GGA-PBEsol run on Ge3N4 (I-43d), neutral vacancy on the N sublattice (V_N), simulation box of 28 atoms finished: net spin moment of the cell = 0.925 μB, largest spin moment on one atom = 0.106 μB
GGA-PBEsol run on Bi2SSb2SeTe4, Sb-site Pb (Pb_Sb) (site 2 of 2) in a sheet, site fraction 1/4 (remark: doubtful) finished: net spin moment of the cell = 0.000 μB, largest spin moment on one atom = 0.000 μB
GGA-PBEsol run on CdS2Zn (R3m), Zn-site Cu (Cu_Zn), site fraction 1/7 (remark: doubtful: the moment doesn't fit the electron count, so bands are partly filled on this k-mesh) finished: net spin moment of the cell = 0.804 μB, largest spin moment on one atom = 0.238 μB
GGA-PBE run on In2Mn2O7 (Fd-3m), neutral Mn antisite on the In site (Mn_In), simulation box of 44 atoms finished: net spin moment of the cell = 28 μB, largest spin moment on one atom = 3.901 μB
GGA-PBE run on AsCs3I9Sb (P3m1), neutral interstitial H atom (H_i), simulation box of 28 atoms (remark: doubtful) finished: net spin moment of the cell = 0.333 μB, largest spin moment on one atom = 0.057 μB
GGA-PBEsol run on BiLi2NbO6 (R3), Bi-site Hf (Hf_Bi), site fraction 1/4 finished: net spin moment of the cell = 0.999 μB, largest spin moment on one atom = 0.111 μB
PBEsol+D3(BJ) run on Al2GaInO6 (R3), neutral vacancy on the Ga sublattice (V_Ga), simulation box of 40 atoms finished: net spin moment of the cell = 3 μB, largest spin moment on one atom = 0.446 μB
BLYP run on BiHf2LiO6 (R3), Li-site Ni (Ni_Li), site fraction 1/4 finished: net spin moment of the cell = 1.001 μB, largest spin moment on one atom = 1.021 μB
LDA run on InTe (P63/mmc), Pb substituting for In, 1 in 16 (remark: doubtful: the moment doesn't fit the electron count, so bands are partly filled on this k-mesh) finished: net spin moment of the cell = 0.553 μB, largest spin moment on one atom = 0.144 μB
HSEsol run on CdHgS2 (Cm), Cd-site Mn (Mn_Cd), 25% Mn-doped, under +0.8% (10-10) epitaxial strain finished: net spin moment of the cell = 5 μB, largest spin moment on one atom = 4.434 μB
GGA-PBEsol run on CoZnSiO4 (Imma), neutral Co vacancy, 28-atom cell (remark: doubtful: the moment doesn't fit the electron count, so bands are partly filled on this k-mesh) finished: net spin moment of the cell = 3.144 μB, largest spin moment on one atom = 2.697 μB
r²SCAN run on KLaO2 (R-3m), La-site Cr (Cr_La), site fraction 1/7 finished: net spin moment of the cell = 2.999 μB, largest spin moment on one atom = 2.902 μB